r2SCAN+rVV10 shifted to the HSE06 gap run on CmPoBr (space group P4/nmm) finished: calculated absorption onset relative to the band gap = 0.40 eV, E_onset (direct absorption, α = 10/μm) = 1.94 eV, linear absorption coefficient (direct transitions, 589 nm) = 15 per μm, theoretical maximum power conversion efficiency of a 0.5 μm thick solar cell from direct absorption = 15.5 %
r2SCAN shifted to the HSE06 gap run on RuSbAs (space group Pmn21) finished: calculated absorption onset relative to the band gap = 0.55 eV, E_onset (direct absorption, α = 10/μm) = 1.44 eV, linear absorption coefficient (direct transitions, 589 nm) = 23 per μm, theoretical maximum power conversion efficiency of a 0.5 μm thick solar cell from direct absorption = 14.1 %